First-principles data

formula & case & method & remark & result \\
\hline
a-HfO2 (6.7 OH/nm²) & reaction O-H* + HfCpCl3 → O-Hf(C5H5)Cl2* + HCl (HfCpCl3 = trichloro(cyclopentadienyl)hafnium) at a full inhibitor layer of butanethiol (bound by BuSH + OH* → C4H9S* + H2O; 3.3 per nm²), in-plane cell area 1.19 nm² & optB88-vdW//r2SCAN+rVV10 & not checked against measurements; one patch of a glass that a learned potential made & net reaction energy with reactants and products at infinite separation -0.41 eV \\
bare Pt(111) & reaction Ru(dmpd)2 → Ru(dmpd)* + dmpd* (Ru(dmpd)2 = bis(2,4-dimethylpentadienyl)ruthenium), 1.07 nm² cell & RPBE//r2SCAN+rVV10 & not checked against measurements; its electronic state is in doubt & ΔE_rxn (separated reactants → adsorbed products) 0.06 eV \\
Si0.5Ge0.5(100) terminated with OH on the Si atom and H on the Ge atom of every dimer, on alternate sides of the row & reaction O-[C3H9Si]* + Hf(NMe2)4 → O-Hf(NMe2)3* + [C3H9Si]NMe2 (Hf(NMe2)4 = tetrakis(dimethylamido)hafnium) at a full inhibitor layer of (dimethylamino)trimethylsilane (bound by SiMe3(NMe2) + H* → SiC3H9* + C2H7N; 3.3 per nm²), less one molecule per cell,, in-plane cell area 1.22 nm² & optB88-vdW//r2SCAN+rVV10 & not checked against measurements; one random arrangement of the alloy & ΔE_rxn (separated reactants → adsorbed products) 0.27 eV; net reaction energy with reactants and products at infinite separation -0.39 eV \\
bare Ru(0001) & reaction [C6H6O3P]* + Ru(tmm)(CO)3 → [C6H6O3P]Ru(tmm)(CO)2* + CO (Ru(tmm)(CO)3 = tricarbonyl(trimethylenemethane)ruthenium) at a full inhibitor layer of phenylphosphonic acid (bound by PhPO3H2 → PC6H6O3* + ½ H2; 1.9 per nm²), 1.57 nm² cell & optB88-vdW//r2SCAN+rVV10 & not checked against measurements & ΔE_rxn (separated reactants → adsorbed products) 0.46 eV; net reaction energy with reactants and products at infinite separation 0.88 eV \\
amorphous RuO2 film on Ru(0001) bearing 3.8 OH/nm² (model of the native oxide on Ru) & reaction MoCl5 → MoCl4* + Cl* at a full inhibitor layer of butanethiol (bound by BuSH + OH* → C4H9S* + H2O; 3.8 per nm²), less one molecule per cell,, in-plane cell area 1.57 nm² & rev-vdW-DF2//r2SCAN+rVV10 & not checked against measurements; its electronic state is in doubt; one patch of a glass that a learned potential made; the reference layer relaxed to a lower form & ΔE_rxn (separated reactants → adsorbed products) -1.06 eV \\
SiO2(101) (α-cristobalite, 4.9 single SiOH/nm²) & reaction Ru(tmm)(CO)3 → Ru(tmm)(CO)2* + CO (Ru(tmm)(CO)3 = tricarbonyl(trimethylenemethane)ruthenium), in-plane cell area 1.63 nm² & ωB97M-V//r2SCAN+rVV10 & not checked against measurements & ΔE_rxn (separated reactants → adsorbed products) 0.64 eV; net reaction energy with reactants and products at infinite separation 0.67 eV; by-product desorption energy 0.04 eV \\
amorphous MoO3 slab with a surface OH density of 4.1 per nm², modeling the native oxide on molybdenum & reaction MoCl5 → MoCl4* + Cl* at a full inhibitor layer of acetic acid (bound by AcOH + OH* → C2H3O2* + H2O; 4.1 per nm²), less one molecule per cell,, in-plane cell area 1.46 nm² & optB88-vdW//r2SCAN+rVV10 & not checked against measurements; a product has no bond to the surface, and might desorb; a structure isn't fully relaxed; may be too low, as electrons probably enter the slab's coarsely sampled conduction band; one patch of a glass that a learned potential made; the reference layer relaxed to a lower form & ΔE_rxn (separated reactants → adsorbed products) -1.44 eV \\
AlN(0001), with NH2 on three in four of the top Al atoms and NH3 on the rest, carrying the product of N-H* + RuCp2 → N-Ru(C5H5)* + CpH & reaction Ru(C5H5)* + H2 → RuH* + CpH, in-plane cell area 1.00 nm² & r2SCAN+rVV10 & not checked against measurements; the polar slab has an unscreened field; the reference surface relaxed to a lower form & ΔE_rxn (separated reactants → adsorbed products) 0.96 eV \\
clean C54-TiSi2(001) surface & reaction Hf(MeCp)2Me2 → C14H19Hf* + H* (by C-H scission; Hf(MeCp)2Me2 = dimethylbis(methylcyclopentadienyl)hafnium), in-plane cell area 1.57 nm² & r2SCAN+rVV10 & not checked against measurements; other bonds change too; the slab has a lower form & ΔE_rxn (separated reactants → adsorbed products) -0.92 eV \\
bare copper(111) & reaction Rh(acac)3 → Rh(acac)2* + acac* (Rh(acac)3 = tris(acetylacetonato)rhodium), in-plane cell area 1.48 nm² & r2SCAN+rVV10 & not checked against measurements & energy change from isolated reactants to adsorbed products, surface annealed -2.52 eV \\
bare TiN(100) & reaction Ru(tmm)(CO)3 → Ru(tmm)(CO)2* + CO* (Ru(tmm)(CO)3 = tricarbonyl(trimethylenemethane)ruthenium) at a full inhibitor layer of dichlorodimethylsilane (bound by SiMe2Cl2 → SiC2H6Cl* + Cl*; 1.7 per nm²), 1.78 nm² cell & rev-vdW-DF2//r2SCAN+rVV10 & not checked against measurements & ΔE_rxn (separated reactants → adsorbed products) 0.04 eV \\
bare tungsten(110) & reaction Mo(cht)(CO)3 → C10H7MoO3* + H* (by C-H scission; Mo(cht)(CO)3 = tricarbonyl(cycloheptatriene)molybdenum) at a full inhibitor layer of pyridine (bound by pyridine → C5H4N* + ½ H2; 4.7 per nm²), in-plane cell area 1.48 nm² & r2SCAN+rVV10 & not checked against measurements; a product has no bond to the surface, and might desorb; the inhibitors move aside, over an unknown barrier; the reference layer relaxed to a lower form & ΔE_rxn (separated reactants → adsorbed products) -0.13 eV \\
Cu2O(100) with 5.6 bridging OH per nm² (a model of copper's native oxide), carrying the product of O-H* + Ru(acac)2(CO)2 → O-Ru(acac)(CO)2* + Hacac & reaction Ru(acac)(CO)2* + H2 → RuH(CO)2* + Hacac, 1.43 nm² cell & r2SCAN+rVV10 & not checked against measurements; the precursor's own reaction is doubtful; the reference surface relaxed to a lower form; the surface rearranged as it relaxed & ΔE_rxn (separated reactants → adsorbed products) -0.71 eV; net reaction energy with reactants and products at infinite separation 0.94 eV; reaction energy from the separated reactants to the separated products, with the surface annealed 0.83 eV; by-product desorption energy 1.64 eV \\
wurtzite-type CoO(0001) surface with a bridging OH coverage of 5.7 nm⁻² (model of the native oxide of Co) & reaction Mo(cht)(CO)3 → C10H7MoO3* + H* (by C-H scission, and then H2O leaves to the gas, taking the surface's OH with it; Mo(cht)(CO)3 = tricarbonyl(cycloheptatriene)molybdenum), in-plane cell area 1.40 nm² & optB88-vdW//r2SCAN+rVV10 & not checked against measurements; this method nearly closes the oxide's gap & ΔE_rxn (separated reactants → adsorbed products) -0.51 eV; net reaction energy with reactants and products at infinite separation 0.33 eV; by-product desorption energy 0.84 eV \\
a-WO3 surface (4.1 OH nm⁻²) representing the native oxide of tungsten & reaction O-[C6H11]* + HfCl4 → O-HfCl3* + [C6H11]Cl at a full inhibitor layer of 3-hexyne (bound by hexyne + H* → C6H11*; 2.7 per nm²), less one molecule per cell,, in-plane cell area 1.46 nm² & HSE06-D3(BJ)//r2SCAN+rVV10 & not checked against measurements; its electronic state is in doubt; one patch of a glass that a learned potential made; other bonds change too & ΔE_rxn (separated reactants → adsorbed products) -1.02 eV; net reaction energy with reactants and products at infinite separation -0.38 eV \\
(110)-oriented silicon terminated with one hydrogen per topmost surface atom & reaction Si-H* + MoOCl4 → Si-MoOCl3* + HCl, in-plane cell area 1.25 nm² & HSE06-D3(BJ)//r2SCAN+rVV10 & not checked against measurements; its electronic state is in doubt & ΔE_rxn (separated reactants → adsorbed products) 0.20 eV; by-product desorption energy 0.27 eV \\
bare cobalt(0001) & reaction Ru(tmm)(CO)3 → C7H5O3Ru* + H* (by C-H scission; Ru(tmm)(CO)3 = tricarbonyl(trimethylenemethane)ruthenium) at a full inhibitor layer of butylphosphonic acid (bound by BuPO3H2 → PC4H10O3* + ½ H2; 5.4 per nm²), less one molecule per cell,, in-plane cell area 1.47 nm² & optB88-vdW//r2SCAN+rVV10 & not checked against measurements; the inhibitors move aside, over an unknown barrier & ΔE_rxn (separated reactants → adsorbed products) 1.62 eV \\
bare molybdenum(110) & reaction C6H13S* → C6H13* + S* at a full inhibitor layer of hexanethiol (bound by HexSH → C6H13S* + ½ H2; 5.9 per nm²), in-plane cell area 1.54 nm² & rev-vdW-DF2//r2SCAN+rVV10 & r2SCAN+rVV10 missed its lab check on layers' densities and losses; the products may lie far above their lowest places & reaction energy with products adsorbed 0.11 eV \\
distorted cubic TaN(100), bare & reaction Si(nPr)(OMe)3 → C6H15O3Si* + H* (by C-H scission, with the H going to the surface's N; Si(nPr)(OMe)3 = trimethoxy(propyl)silane), in-plane cell area 1.54 nm² & rev-vdW-DF2//r2SCAN+rVV10 & not checked against measurements; a structure isn't fully relaxed; its electronic state is in doubt; the ideal slab's distortion is peculiar to this cell & ΔE_rxn (separated reactants → adsorbed products) -2.20 eV \\
β-Si3N4(0001) with 6.0 Si-H and 6.0 NH per nm² & reaction Ru(dmbd)(CO)3 → Ru(dmbd)(CO)2* + CO (Ru(dmbd)(CO)3 = tricarbonyl(2,3-dimethylbutadiene)ruthenium), 1.50 nm² cell & optB88-vdW//r2SCAN+rVV10 & not checked against measurements & ΔE_rxn (separated reactants → adsorbed products) 1.14 eV; net reaction energy with reactants and products at infinite separation 1.33 eV; by-product desorption energy 0.19 eV \\
(0001) face of 4H-SiC with a single hydrogen atom on every outermost silicon & reaction Ru(dmbd)(CO)3 → Ru(dmbd)(CO)2* + CO (Ru(dmbd)(CO)3 = tricarbonyl(2,3-dimethylbutadiene)ruthenium), in-plane cell area 0.98 nm² & r2SCAN+rVV10 & not checked against measurements; on the hexagonally stacked one of this polytype's two terraces & ΔE_rxn (separated reactants → adsorbed products) 1.12 eV; net reaction energy with reactants and products at infinite separation 1.24 eV; by-product desorption energy 0.12 eV \\
2×1-reconstructed Ge(100) with both atoms of each dimer terminated by one H apiece & reaction MoOCl4 → MoOCl3* + Cl*, in-plane cell area 1.28 nm² & rev-vdW-DF2//r2SCAN+rVV10 & not checked against measurements & ΔE_rxn (separated reactants → adsorbed products) -0.06 eV \\
hexagonal La2O3(0001) surface with a hydroxyl density of 10.0 OH/nm² & reaction Ru(EtCp)2 → Ru(EtCp)* + EtCp* (Ru(EtCp)2 = bis(ethylcyclopentadienyl)ruthenium), in-plane cell area 1.20 nm² & r2SCAN+rVV10 & not checked against measurements; the slab has a lower form; the surface has many forms, and lower ones may exist & energy change from isolated reactants to adsorbed products, surface annealed 1.28 eV \\
hydroxylated wurtzite ZnO(0001) (5.6 bridging OH/nm²) & reaction O-H* + HfCl4 → O-HfCl3* + HCl at a full inhibitor layer of (dimethylamino)trimethylsilane (bound by SiMe3(NMe2) + H* → SiC3H9* + C2H7N; 2.8 per nm²), in-plane cell area 1.44 nm² & rev-vdW-DF2//r2SCAN+rVV10 & not checked against measurements; a surface atom is drawn up, over an unknown barrier; other bonds change too; the polar slab has an unscreened field & net reaction energy with reactants and products at infinite separation -0.67 eV \\